Computed values

1. Fe2Pd6Ag (space group C2/m), (001) surface, 7.6 Å film: DFT (PBEsol) WF 4.41 eV
2. ScZrZn2, (010)-cut slab, approx. thickness: 14 Å, orientation: {110} (parent cubic basis), substitution: Li for outermost Sc: hybrid DFT (HSE06) WF 4.01 eV
3. W2SnTe4Se2, sheet: r2SCAN+rVV10 (remark: doubtful) WF 4.99 eV
4. Sc4AsTe3(1 0 0) surface (space group I4/mmm), 5.7 Å thick layer: DFT (r2SCAN) WF 3.51 eV
5. Ti2Co3Ga(10-10) surface (space group P-3m1), 10.6 Å thick layer: MS-PBEl WF 4.03 eV
6. 4H-Ag(11-20) surface (space group P6_3/mmc), 4.3 Å thick layer: HSE03 WF 4.19 eV; vs lab value: Ag (Fm-3m): work function 4.26 eV (flagged relatively uncertain, photoemission)
7. CoAl6Ge2(10-10) surface (space group P-62m), 11.5 Å thick layer: hybrid DFT (HSE06) WF 3.88 eV
8. MoRu6 (space group C2/m), (001) surface, 11.9 Å film: optB88-vdW WF 4.57 eV
9. Mn6Co5Ge (space group Cmmm), (010) surface, 18.1 Å film: DFT (r2SCAN) WF 4.34 eV
10. HfGe2(0001) surface (space group P6_222), 21.0 Å thick layer: HSEsol WF 3.81 eV
11. HfTi2Si2(1 0 1) surface (space group P4/mbm), 6.0 Å thick layer: DFT (r2SCAN) WF 3.57 eV
12. TaIr3(0001) surface (space group R-3m), 17.8 Å thick layer: DFT (LDA) WF 5.16 eV
13. CrRu3(0 0 1) surface (space group Pmmn), 9.2 Å thick layer: DFT (PBEsol) WF 4.76 eV
14. HfNbTi3C5(1 1 0) surface (space group I4mm), 8.8 Å thick layer: HSE12s WF 3.97 eV
15. YAuAgIn, (110)-cut slab, approximately 10 Å thick, with Cd on the outermost Ag sites: DFT (r2SCAN) WF 3.98 eV
16. Sc3Zr(1 1 0) surface (space group P4/mmm), 4.5 Å thick layer: r2SCAN+SOC WF 3.01 eV
17. Ti2FeIn (space group P4/mmm), (110) surface, 6.1 Å film: DFT (LDA) WF 4.47 eV
18. Mn2Te3(10-11) surface (space group P6_3/mcm), 6.1 Å thick layer: DFT (r2SCAN) WF 4.72 eV
19. MgTi4Rh5(1 1 0) surface (space group P4/mmm), 4.4 Å thick layer: DFT (r2SCAN) WF 4.24 eV
20. NpAsS(1 0 0) surface (space group P4/nmm), 9.5 Å thick layer: PBEsol+D3(BJ) WF 3.85 eV
21. Sr4Ca3, (110)-cut slab, approx. thickness: 10 Å, orientation: {110} (parent cubic basis), substitution: Ba for outermost Ca: vdW-DF-cx WF 0.91 eV
22. UCuGe(11-20) surface (space group P-6m2), 4.1 Å thick layer: hybrid DFT (HSE06) (remark: doubtful) WF 4.19 eV
23. Sc4GaC2Sb(11-20) surface (space group P-6m2), 8.3 Å thick layer: DFT (r2SCAN) WF 2.86 eV
24. AlNbCN(11-20) surface (space group P3m1), 8.1 Å thick layer: DFT (PBEsol) WF 3.75 eV
25. TaMoS2Se2 (space group Pmc2_1), ultrathin sheet, number of layers: 4: optB88-vdW (remark: doubtful) WF 5.93 eV
26. Y4ZnGa3(1 0 0) surface (space group Imm2), 7.9 Å thick layer: BEEF-vdW WF 3.31 eV
27. Ti2Co3Si(10-10) surface (space group P6_3/mmc), 8.3 Å thick layer: DFT (PBEsol) WF 4.24 eV
28. Ta2S (space group P4/nmm), ultrathin sheet, number of layers: 2: r2SCAN+D3(BJ) WF 3.85 eV
29. Nb4SnC2S(11-20) surface (space group P-6m2), 4.9 Å thick layer: DFT (PBEsol) WF 3.86 eV
30. TiTaMo2 (space group Cmcm), (001) surface, 9.0 Å film: hybrid DFT (HSE06) WF 4.72 eV
31. LaAu2, (110)-cut slab, approximately 8 Å thick, with Cu on the outermost Au sites: DFT (r2SCAN) WF 3.24 eV
32. MnP-type WP(0 1 0) surface (space group Pnma), 9.7 Å thick layer: rMS-RPBEl WF 4.32 eV